First-principles data

At the r²SCAN level, a Ga atom (bonded to 4 O; 3.82 Å from the defect) at an O vacancy holding one H (charge +1; as H on metal; the missing O was bonded to 3 Ga; nearest metals Ga at 1.7 Å, Ga at 2.1 Å, Ga at 2.2 Å, Ga at 3.4 Å and Ga at 3.6 Å) in In-Ga-O in the amorphous phase (In:Ga at. ratio 1:5) (remark: not checked against measurements; a learned potential made the glass; the structure isn't a minimum in HSE06; without the cell's charged background, about 0.2 eV higher per unit of positive charge; with the core hole its sign may differ) shows a Ga 1s BE shift (initial state only) vs. mean Ga BE of the defect-free film of 0.07 eV and a defect-induced initial-state shift in the Ga 1s binding energy of the same atom of 0.01 eV. At the r²SCAN level, a Ga atom (bonded to 5 O; 3.70 Å from the defect) at an O vacancy holding two H (charge 0; as two H on metals; the missing O was bonded to 3 Ga; nearest metals Ga at 1.7 Å, Ga at 1.9 Å, Ga at 2.1 Å, Zn at 2.9 Å and Ga at 3.0 Å) in Ga-Zn-O in the amorphous phase (Ga:Zn at. ratio 5:1) (remark: not checked against measurements; a learned potential made the glass; with the core hole its sign may differ) shows a Ga 1s BE shift (initial state only) vs. mean Ga BE of the defect-free film of -0.33 eV and a defect-induced initial-state shift in the Ga 1s binding energy of the same atom of 0.03 eV. According to r²SCAN, a Ga atom (bonded to 4 O; to 5 O without the defect; 2.47 Å from the defect) at an O vacancy (charge 0; the missing O was bonded to 4 Ga; nearest metals Ga at 1.2 Å, Ga at 1.7 Å, Ga at 2.2 Å, Ga at 2.5 Å and Ga at 3.5 Å) in Ga2O3 in the amorphous state (remark: not checked against measurements; a learned potential made the glass; with the core hole its sign may differ) has a Ga 1s BE shift (initial state only) vs. mean Ga BE of the defect-free film of -0.13 eV and a defect-induced initial-state shift in the Ga 1s binding energy of the same atom of 0.23 eV. At the r²SCAN level, a Ga atom (neighbours O at 1.83, 1.91 and 1.92 Å; H at 1.53 Å; nearest metal Ga at 3.16 Å; 1.53 Å from the defect) at an O vacancy with one H 4.1 Å away (charge -1; as H on metal; the missing O was bonded to 1 In and 2 Ga; the metals nearest to the vacant site are In at 1.6 Å, In at 1.6 Å, In at 2.9 Å, In at 3.2 Å and Ga at 3.5 Å) in amorphous In-Ga oxide (In:Ga = 2:1) (remark: not checked against measurements; a learned potential made the glass; metals trap two of the electrons, and in HSE06 such forms are almost never as stable as charge +1; without the cell's charged background, about 0.2 eV higher per unit of positive charge; with the core hole its sign may differ) shows a Ga 1s BE shift (initial state only) vs. mean Ga BE of the defect-free film of -0.18 eV and a defect-induced initial-state shift in the Ga 1s binding energy of the same atom of -0.36 eV. At the r²SCAN level, a Ga atom (bonded to 4 O; 3.49 Å from the defect) at interstitial H (charge -1; as H on metal; nearest metals Zn at 1.7 Å, Zn at 1.8 Å, Ga at 3.0 Å, Ga at 3.1 Å and Ga at 3.1 Å) in Ga-Zn-O in the amorphous phase (Ga:Zn at. ratio 1:1) (remark: not checked against measurements; a learned potential made the glass; usually not the lowest form at this charge; without the cell's charged background, about 0.2 eV higher per unit of positive charge; with the core hole its sign may differ) shows a Ga 1s BE shift (initial state only) vs. mean Ga BE of the defect-free film of 0.03 eV and a defect-induced initial-state shift in the Ga 1s binding energy of the same atom of -0.08 eV. According to r²SCAN, a Ga atom (bonded to 4 O; 2.81 Å from the defect) at interstitial H (charge -1; as a hydroxyl; nearest metals Zn at 2.3 Å, Ga at 2.3 Å, In at 2.5 Å, Ga at 2.8 Å and Ga at 3.0 Å) in amorphous phase of In-Ga-Zn-O with 1:4:1 cation stoichiometry (remark: not checked against measurements; a learned potential made the glass; metals trap two of the electrons, and in HSE06 such forms are almost never as stable as charge +1; without the cell's charged background, about 0.2 eV higher per unit of positive charge; with the core hole its sign may differ) has a Ga 1s BE shift (initial state only) vs. mean Ga BE of the defect-free film of -0.06 eV and a defect-induced initial-state shift in the Ga 1s binding energy of the same atom of -0.17 eV. At the r²SCAN level, a Ga atom (bonded to 4 O; 3.34 Å from the defect) at interstitial H (charge +1; as a hydroxyl; nearest metals Ga at 2.4 Å, Ga at 2.4 Å, Ga at 2.6 Å, Ga at 2.9 Å and Ga at 2.9 Å) in Ga-Zn-O in the amorphous phase (Ga:Zn at. ratio 2:1) (remark: not checked against measurements; a learned potential made the glass; includes a lasting rearrangement of the glass; without the cell's charged background, about 0.2 eV higher per unit of positive charge; with the core hole its sign may differ) shows a Ga 1s BE shift (initial state only) vs. mean Ga BE of the defect-free film of -0.14 eV and a defect-induced initial-state shift in the Ga 1s binding energy of the same atom of -0.14 eV. At the r²SCAN level, a Ga atom (bonded to 4 O; 3.79 Å from the defect) at interstitial H (charge -1; as H on metal; nearest metals In at 1.8 Å, Ga at 2.3 Å, Ga at 2.5 Å, In at 3.0 Å and In at 3.1 Å) in In-Ga-O in the amorphous phase (In:Ga at. ratio 1:2) (remark: not checked against measurements; a learned potential made the glass; usually not the lowest form at this charge; without the cell's charged background, about 0.2 eV higher per unit of positive charge; with the core hole its sign may differ) shows a Ga 1s BE shift (initial state only) vs. mean Ga BE of the defect-free film of 0.37 eV and a defect-induced initial-state shift in the Ga 1s binding energy of the same atom of -0.03 eV.